First-principles data

YRuSn2 (Pbam) (NM calculation) was studied in r²SCAN, where its formation energy per atom equals -0.55 eV per atom.
GaVO4 (I-4) was studied in r²SCAN, where its density ρ equals 2.64 g/cc, its energy above the convex hull of competing phases equals 40 meV atom⁻¹ and its E_coh per atom equals 5.41 eV per atom.
NiAuSn2Bi4 (C2/m) was studied in r2SCAN+rVV10, where its atomic volume equals 27.6 Å^3/atom.
Mo6Co5Si7 (Cmcm) was studied in r²SCAN, where its net magnetic moment μ equals 0.00 μB/atom.